- wurtzite AlN [P63mc], B on Al's site next to Be on Al's site, charge 0, spin 1/2, about C1 symmetry, nucleus: Al with 4 N at 1.88 to 1.93 Å, 4.3 Å from the atom with the most spin: DFT-HSE06 (remark: the isotropic part lacks core polarization) isotropic component of the aluminum-27 hyperfine interaction 11.8 MHz, axial part b of the aluminum-27 hyperfine interaction (A∥ = A_iso + 2b) 2.71 MHz
- α-Al₂O₃ [#167], carbon-magnesium pair (C_O–Mg_Al), charge 0, spin 1/2, about C1 symmetry, nucleus: Al with 5 O at 1.87 to 1.98 Å and 1 C at 1.94 Å, 1.94 Å from the atom with the most spin: r²SCAN on HSE06 geometries (remark: the isotropic part lacks core polarization) isotropic component of the aluminum-27 hyperfine interaction -42.2 MHz, axial part b of the aluminum-27 hyperfine interaction (A∥ = A_iso + 2b) -0.64 MHz